Simulation summary

formula  space group  method  hole effective mass along the c axis [m_e]  mh* (∥ a) [m_e]  m*h,b [m_e]
Ag₃TeF₇  Cmc2₁  DFT-r2SCAN  3.5  6.2  24